Formula	Space group	Case	Functional	Shortest B–C bond length at the defect (96-site supercell, single k-point) [Å]	net spin magnetic moment [μB]
4H-SiC	P6_3mc	pair made of a boron atom occupying a silicon lattice site and a gallium atom occupying a silicon lattice site, 4H polytype, -1 charge state, C1 symmetry	r2SCAN meta-GGA	1.684	1